MgCu2Se2 in R-3m was studied in DFT-PBEsol, where its elastic stiffness constant C33 equals 175.9 GPa, its elastic stiffness constant C44 equals 25.04 GPa, its νH equals 0.324, its longitudinal wave velocity of the polycrystalline aggregate equals 4.497 km/s, its polycrystalline shear wave velocity equals 2.297 km/s and its Debye temperature from elastic constants equals 294.3 K. Within AM05, ClIO₄Pb₂Sb₂ in Amm2 is found to have a formation energy of -1.18 eV per atom. Within DFT (r2SCAN), the (101) surface of Ag4Cu in I4/m (10.0 Å film) is found to have a mean nearest-neighbour distance of 2.739 Å, a distance between the top and bottom atomic planes of the slab of 9.184 Å and a shortest interatomic distance d_min of 2.694 Å. Within PET-OMat-S (machine-learned potential), La6CuSe5 in C2/m (remark: without LO-TO splitting) is found to have an ω_max(Γ) of 167 cm⁻¹.